Calculated properties

NiTi₇ (space group I4/mmm, no. 139) was studied in BEEF-vdW, where its calculated VBM–CBM gap equals 0.00 eV.
Within hybrid DFT (HSE06), Ni₆PdIr₂Ru₃ (space group Pmm2, no. 25) is found to have a calculated VBM–CBM gap of 0.00 eV.
AlB2-type niobium diboride was studied in mBEEF, where its calculated VBM–CBM gap equals 0.00 eV. Experimentally, it has a band gap of 0 eV (AlB2 type, a metal, no gap).
Within HSE06+D3(BJ), C4N5S3 (space group P-1) (-1% biaxial strain in the (100) plane) is found to have a calculated VBM–CBM gap of 0.00 eV.
CuNi₂ (space group P-3m1, no. 164) (+1.5% biaxial strain in the (0001) plane) was studied in PBEsol+DMFT, where its calculated VBM–CBM gap equals 0.00 eV.
Within PBEsol+DMFT, H₄NiNBr₃ (space group P6₃, no. 173) is found to have a calculated VBM–CBM gap of 4.57 eV.
Within DFT (PBEsol), Rb₂SI₄ (space group I4/mmm, no. 139) (on the lattice of Rb2SBr4) is found to have a calculated VBM–CBM gap of 0.84 eV.
Within rev-vdW-DF2, ordered HfSSe₀.₇₅Te₀.₂₅ (space group P3m1, no. 156) is found to have a calculated VBM–CBM gap of 0.00 eV.
Within hybrid DFT (HSE06), BiSbSe₃ (space group P2₁/m, no. 11) is found to have a calculated VBM–CBM gap of 0.91 eV.
Within AM05, Al₄Ni₂RhIr (space group R-3m, no. 166) is found to have a calculated VBM–CBM gap of 0.00 eV.
Ag₆SbPS₆ (space group R3, no. 146) was studied in DFT (PBEsol), where its calculated VBM–CBM gap equals 0.85 eV.
Within DFT (LDA), YSiGe (space group P6₃/mmc, no. 194) is found to have a calculated VBM–CBM gap of 0.00 eV.